Calculations on tetragonal MgN4WZn2 (I-42m) with HSE yield a lattice constant a of 4.704 Å, a unit-cell edge length c of 9.000 Å, a calculated density of 6.587 g cm⁻³, a mean nearest-neighbor separation of 1.937 Å and a shortest interatomic distance of 1.862 Å.

With MACE-MPA-0+D3(BJ) (machine-learned potential), we obtain for a monoclinic ordered CaS0.8Se0.2(100) slab (C2/m) (11.6 Å film) a specific surface energy of 1.52 J/m².

Calculations on a neutral native cesium interstitial (Cs_{i}) in trigonal CsFeMo2O8 (P-3) (36-atom cell) with r2SCAN+rVV10 (remark: not the ground state) yield a M_tot per cell of 14 μ_B and a largest atomic spin magnetic moment of 3.908 μ_B.

With PET-OMat-S (machine-learned potential), we obtain for a triclinic AgCu3In(001) slab (P-1) (6.1 Å film) a specific surface energy of 0.83 J/m².

Calculations on neutral rhodium on the iridium site (RhIr) in tetragonal IrRh9Ti2 (P4/mmm) (48-atom cell) with OFR2 yield a density of states within about 0.4 eV of the Fermi energy of 0.925 states/eV per atom.

Calculations on a neutral interstitial carbon atom (C_{i}) in orthorhombic O5Ta2 (Cmmm) (28-atom cell) with DSH yield a theoretical maximum gap around the Fermi energy of 3.619 eV and a theoretical highest occupied to lowest unoccupied eigenvalue gap of 3.619 eV. Experiment gives undoped O5Ta2 (phase not stated) a band gap of 3.9 eV.

With r2SCAN+D3(BJ), we obtain for bismuth-site selenium (SeBi) (12-fold site) in tetragonal Ba5Bi2O2 (P4/mmm) (1 in 8) (remark: doubtful: the moment doesn't fit the electron count, so bands are partly filled on this k-mesh) a M_tot per cell of 0.750 μ_B and a largest atomic spin magnetic moment of 0.021 μ_B.

With LDA, we obtain for trigonal HfTe6Ti2 (P-31m) a density of states within about 0.2 eV of the Fermi energy of 0.496 states/eV per atom.

With r2SCAN+rVV10, we obtain for monoclinic ordered PdGeS2Te0.5Se0.5 (Cm) (remark: doubtful: two programs disagree under rev-vdW-DF2) a m_e* of 0.37 m0.

With PET-MAD-S 1.6 (machine-learned potential), we obtain for a tetragonal CuZn8(100) slab (I4/mmm) (8.0 Å film) a specific surface energy of 0.96 J/m².

With r²SCAN, we obtain for cadmium-site tantalum (TaCd) in orthorhombic As4Cd2Ge (Pnma) (1 in 8) a theoretical highest occupied to lowest unoccupied eigenvalue gap of 0.000 eV.

Calculations on tungsten-site antimony (SbW) in wolframite-type MgO4W (1 in 4) with GGA-PBEsol yield a theoretical maximum gap around the Fermi energy of 2.963 eV and a theoretical highest occupied to lowest unoccupied eigenvalue gap of 0.000 eV. When undoped MgO4W (wolframite, P2/c) is measured, the band gap is 4.06 eV (direct, optical absorption).

Calculations on oxygen-site chlorine (ClO) (next to 1 Bi and 2 Ga) in orthorhombic BiGaO4 (Cmmm) (1 in 16) with MACE-MPA-0 (machine-learned potential) yield an energy of substitution of 0.60 eV.

Calculations on the (11-20) surface of CaSnTeO6 (P312) (10.6 Å film) with GGA-PBEsol yield a specific surface energy of 1.35 J/m².

With r²SCAN, we obtain for rhombohedral ordered Hf0.25Ti0.75S2 (R-3m) a Hill shear modulus of 34.25 GPa, a Young's modulus E in the Hill approximation of 84.46 GPa, a Poisson's ratio (Hill) of 0.233, a longitudinal wave speed c_L in a polycrystal of 5.022 km s⁻¹, a shear sound speed (polycrystalline) of 2.963 km s⁻¹ and a Debye temperature (elastic) of 357.0 K.

Calculations on cubic Cu4PdSc (F-43m) with r²SCAN yield a calculated density of 8.338 g cm⁻³, a mean nearest-neighbor separation of 2.560 Å, a lattice constant a of 6.862 Å and an average distance between Cu and its 6 nearest neighbours of 2.426 Å.

Calculations on chromium-site nickel (NiCr) in hexagonal AsCrFe (P-62m) (1 in 9) with GGA-PBEsol (remark: not the ground state) yield an energy of substitution of 0.02 eV.

Calculations on monoclinic BiCs4O5Sb (Cm) with optB88-vdW yield an enthalpy of formation of -1.66 eV atom⁻¹.

Calculations on neutral gallium on the tin site (GaSn) in hexagonal Al3Ba5Ga2Sn (P-6m2) (44-atom cell, from the pure elements) with GGA-PBEsol yield an energy of formation of 1.32 eV.

Calculations on cubic Cu4Pb5Sn3 (P-43m) with GGA-PBEsol (remark: doubtful) yield a density of states within about 0.4 eV of the Fermi energy of 0.569 states/eV per atom and a ΔH_mix relative to CuSn2 (Fm-3m) and CuPb2 (Fm-3m) of 11.71 meV atom⁻¹.

Calculations on a 2D sheet of monoclinic P2PdS6 (C2) (2 layers) with rev-vdW-DF2 yield an electron affinity of 5.54 eV.

Calculations on a rhombohedral CuNi2Y(11-20) slab (R-3m) (6.1 Å film) with r²SCAN yield an E_vac − E_F of 4.11 eV.

With SevenNet-0 (machine-learned potential), we obtain for LiYbCu2P2 (P-3m1) a volume of 15.1 A^3/atom.

Calculations on a neutral yttrium vacancy defect (VY) (next to 2 Bi, 3 Ga and 10 Y) in hexagonal Bi3Ga3Y10 (P-62m) (32-atom cell, from the pure elements) with HSE (remark: doubtful: it includes the strain energy of another functional's geometry) yield an energy of formation of 3.51 eV.

Calculations on lead-site antimony (SbPb) in tetragonal PbSe2 (I4/mcm) (1 in 8) with r²SCAN yield a theoretical highest occupied to lowest unoccupied eigenvalue gap of 0.000 eV.

With WC, we obtain for a neutral rhodium vacancy defect (VRh) in tetragonal Cu9Pd2Rh (P4/mmm) (48-atom cell) a density of states within about 0.4 eV of the Fermi energy of 0.511 states/eV per atom.

With r²SCAN, we obtain for a neutral interstitial hydrogen atom (H_{i}) in trigonal Br6MnRbV (P312) (27-atom cell) a maximum change in position of a host atom of 0.891 Å.

With HSE, we obtain for TaMoSiC3 (Cm) a theoretical bandgap of 0.00 eV.

With r²SCAN, we obtain for the (0001) surface of Ag3In (P63/mmc) (9.5 Å film) a density of states within about 0.2 eV of the Fermi energy of 0.343 states/eV per atom.

With r²SCAN, we obtain for nickel-site gallium (GaNi) in hexagonal Nb3NiSe6 (P6_322) (1 in 4) (remark: not the ground state) an energy of substitution of 0.08 eV.

With MACE-MPA-0 (machine-learned potential), we obtain for aluminum-site zinc (ZnAl) (site 1 of 2) in monoclinic ordered In0.75Al0.25As (Pm) (1 in 4) an energy of substitution of 0.31 eV.

With r²SCAN, we obtain for a neutral Cu vacancy (site 2 of 2) in Ag3Cu4 (R3) (28-atom cell) a mean outward NN displacement Δr around the defect of -0.005 Å and a maximum change in position of a host atom of 0.158 Å.